Simulation summary

Formula & Theory & Remark & Energy of substitutional Pt relative to the lowest-energy Pt configuration there [eV] & Excess energy of the Pt_Ru–V_Ru defect complex over the most favorable Pt state there [eV] \\
\hline
grain-boundary diffusion of Pt along the (10$\bar{1}$1)[1$\bar{2}$10] symmetric tilt boundary of hcp Ru & RPBE & the same calculation in r2SCAN missed its lab check & 0.00 & 1.60 \\